Simulation summary

With DFT (r2SCAN), we obtain for the F_{i} (q = 0) defect in Ga2In2PAs3 in Pm, No. 6 (32-atom cell, chemical potentials of the pure elements) a defect formation energy of -2.12 eV.
Calculations on the V_{Rh} (q = 0) defect in Bi4Rh in C2/m, No. 12 (in the rhodium-rich limit, using a cell of 30 atoms) with vdW-DF-cx (remark: doubtful: it includes the strain energy of another functional's geometry) yield a defect formation energy of 0.96 eV.
Calculations on the V_{Sn} (q = 0) defect in Y2Cu2GeSn in P3m1, No. 156 (24-atom cell, chemical potentials of the pure elements) with DFT (PBEsol) yield a defect formation energy of 3.09 eV.
With hybrid DFT (HSE06), we obtain for the V_{Ti} (q = 0) defect in AuMoTi2 in Fm-3m, No. 225 (32-atom cell, chemical potentials of the pure elements) (remark: doubtful: it includes the strain energy of another functional's geometry) a defect formation energy of 2.79 eV.
Calculations on a neutral Br vacancy in SbSBr in C2/m (36-atom cell, from the pure elements) with DFT (r2SCAN) (remark: doubtful: it includes the strain energy of another functional's geometry) yield a defect formation energy of 2.33 eV.
Calculations on the V_{C} (q = 0) defect (site 4 of 6) in Ti3HfSi2C6 in P3m1, No. 156 (48-atom cell, chemical potentials of the pure elements) with TM (remark: doubtful: it includes the strain energy of another functional's geometry) yield a defect formation energy of 1.75 eV.
With hybrid DFT (HSE06), we obtain for the V_{P} (q = 0) defect (5-fold site) in Ca2GeP2 in Cmc21, No. 36 (30-atom cell, chemical potentials of the pure elements) (remark: doubtful: it includes the strain energy of another functional's geometry) a defect formation energy of 1.86 eV.
Calculations on a neutral Se vacancy (site 2 of 3) in Cd4HgS2Se3 in P1 (30-atom cell, from the pure elements) with DFT (r2SCAN) yield a defect formation energy of 2.24 eV.
With DFT (PBEsol), we obtain for the Sn_{Ge} (q = 0) defect (next to 6 Se) in Sn3Ge3Se5Te in P1, No. 1 (36-atom cell, chemical potentials of the pure elements) a defect formation energy of -0.39 eV.
Calculations on the N_{i} (q = 0) defect in In6NP5 in Pmm2, No. 25 (24-atom cell, chemical potentials of the pure elements) with hybrid DFT (HSE06) (remark: doubtful: it includes the strain energy of another functional's geometry) yield a defect formation energy of 1.90 eV.
With DFT (r2SCAN), we obtain for a neutral Ta vacancy in TaNbFe2B2 in Amm2 (30-atom cell, from the pure elements) a defect formation energy of 4.60 eV.
With PET-OMat-S (machine-learned potential), we obtain for the H_{i} (q = 0) defect in AlCu6Ag5 in Cm, No. 8 (36-atom cell, chemical potentials of the pure elements) a defect formation energy of 0.34 eV.
Calculations on the V_{Li} (q = 0) defect in In2PtLi in Fm-3m, No. 225 (32-atom cell, chemical potentials of the pure elements) with MACE-MPA-0 (machine-learned potential) yield a defect formation energy of 0.28 eV.
Calculations on the In_{i} (q = 0) defect in InY3La12 in P4/mmm, No. 123 (32-atom cell, chemical potentials of the pure elements) with hybrid DFT (HSE06) (remark: doubtful: it includes the strain energy of another functional's geometry) yield a defect formation energy of 0.24 eV.
Calculations on the V_{Ta} (q = 0) defect (14-fold site) in Ta3Zr2Si4 in P21/c, No. 14 (36-atom cell, chemical potentials of the pure elements) with DFT (PBEsol) yield a defect formation energy of 3.32 eV.
Calculations on the V_{Pd} (q = 0) defect (next to 2 Fe and 10 Pd) in Pd7Fe in Fm-3m, No. 225 (in the iron-rich limit, using a cell of 32 atoms) with SevenNet-l3i5 (machine-learned potential) yield a defect formation energy of 1.14 eV.
Calculations on the V_{Nb} (q = 0) defect in GaNbZr in P4/nmm, No. 129 (24-atom cell, chemical potentials of the pure elements) with DFT (r2SCAN) yield a defect formation energy of 2.53 eV.
Calculations on a neutral Cs vacancy in CsLuTe2 in R-3m (28-atom cell, from the pure elements) with optB88-vdW (remark: doubtful: it includes the strain energy of another functional's geometry) yield a defect formation energy of 2.37 eV.
Calculations on the V_{As} (q = 0) defect (site 2 of 4) in AlGa2In3As6 in Pmm2, No. 25 (24-atom cell, chemical potentials of the pure elements) with hybrid DFT (HSE06) (remark: doubtful: it includes the strain energy of another functional's geometry) yield a defect formation energy of 3.12 eV.
With DFT (PBEsol), we obtain for the V_{Li} (q = 0) defect (site 2 of 2) in CrLi5Cl8 in Cmmm, No. 65 (28-atom cell, chemical potentials of the pure elements) a defect formation energy of 4.05 eV.
Calculations on the Sn_{Si} (q = 0) defect (site 2 of 2) in SnGe9Si2 in Cm, No. 8 (36-atom cell, chemical potentials of the pure elements) with DFT (PBEsol) yield a defect formation energy of 0.25 eV.
Calculations on the V_{Pt} (q = 0) defect (site 2 of 3) in AlPt5 in P4/mmm, No. 123 (in the aluminum-rich limit, using a cell of 54 atoms) with DFT (r2SCAN) yield a defect formation energy of 0.80 eV.
With MACE-MPA-0 (machine-learned potential), we obtain for a neutral Pa vacancy in Pa3P4 in I-43d (28-atom cell, Pa-rich) a defect formation energy of 4.12 eV.
With r²SCAN+D3(BJ), we obtain for the V_{Ga} (q = 0) defect (site 3 of 3) in Ga3In3SeTe5 in Cm, No. 8 (36-atom cell, chemical potentials of the pure elements) a defect formation energy of 2.17 eV.
With MS-B86bl, we obtain for a neutral Ag vacancy in Sc2PdAg in Fm-3m (32-atom cell, from the pure elements) (remark: doubtful: it includes the strain energy of another functional's geometry) a defect formation energy of 1.09 eV.
Calculations on the V_{S} (q = 0) defect in Sn3TiS6Se2 in R-3m, No. 166 (24-atom cell, chemical potentials of the pure elements) with PET-OMat-S+D3(BJ) (machine-learned potential) yield a defect formation energy of 1.44 eV.
With DFT (r2SCAN), we obtain for a neutral Hg vacancy in Ag2HgI4 in I-4 (35-atom cell, from the pure elements) a defect formation energy of 2.16 eV.
With PET-OMat-S (machine-learned potential), we obtain for the V_{Pd} (q = 0) defect (site 2 of 4) in Pd9MnHf2 in P4/mmm, No. 123 (24-atom cell, chemical potentials of the pure elements) a defect formation energy of 2.19 eV.
With hybrid DFT (HSE06), we obtain for a neutral Te-on-Pb antisite (site 3 of 7) in Pb7S3Se3Te in Cm (42-atom cell, from the pure elements) a defect formation energy of 2.20 eV.
With SevenNet-0 (machine-learned potential), we obtain for the Th_{K} (q = 0) defect (site 2 of 2) in SnThK2Se4 in P2/m, No. 10 (32-atom cell, chemical potentials of the pure elements) a defect formation energy of 0.68 eV.
Calculations on the V_{W} (q = 0) defect (site 4 of 4) in WTa in P-1, No. 2 (in the tungsten-rich limit, using a cell of 32 atoms) with PET-MAD-S 1.6 (machine-learned potential) yield a defect formation energy of 3.84 eV.
Calculations on a neutral Yb vacancy in YbCu4In in F-43m (24-atom cell, from the pure elements) with DFT (PBEsol) yield a defect formation energy of 2.48 eV.